Calculated properties

At the rev-vdW-DF2 level, Cr2Ga2Se3S3 (Cm) shows a net magnetization of 0.6 Bohr magnetons per atom.
According to MACE-MPA-0 (machine-learned potential), PdCoAs6 (C2/m) has a VRH shear modulus G of 57.36 GPa, a Hill-averaged Young's modulus of 145.8 GPa, a VRH Poisson's ratio of 0.271, a longitudinal sound velocity vl (polycrystalline) of 5.240 km s⁻¹, a transverse elastic wave velocity in the polycrystal of 2.938 km s⁻¹ and a Debye temperature derived from elastic moduli of 363.5 K.
According to DFT (LDA), the (10-10) surface of Zn6Se5Te (P31m) (6.0 Å film) has a CBM depth below vacuum of 3.9 eV.
According to DFT-PBEsol, Lu substituting for In in InNbO4 (C2/m) (1 in 6) has an energy of substitution of -5.1 eV.